[PET-OMat-S (machine-learned potential)] ordered In0.25Al0.75N in P3m1: ΔH_f = -1.0 eV/atom
[SevenNet-l3i5 (machine-learned potential)] CoPtSi4 in R-3m: ΔH_f = -0.5 eV/atom
[PBEsol] Rb2N2O3Se2S in Pm: ΔH_f = -0.5 eV/atom
[PBEsol] Hg3SSeBr2 in C2 (remark: doubtful: it includes the strain energy of another functional's geometry): ΔH_f = -0.4 eV/atom
[PBE] ScIn3O6 in R3: ΔH_f = -2.0 eV/atom
[LDA] LiAgF2 in Pmn2_1 (remark: doubtful: it includes the strain energy of another functional's geometry): ΔH_f = -1.9 eV/atom
[PBEsol] FeNi3B4 in Amm2: ΔH_f = -0.3 eV/atom
[PET-OMat-S (machine-learned potential)] PdNiGe2 in Pmc21: ΔH_f = -0.4 eV/atom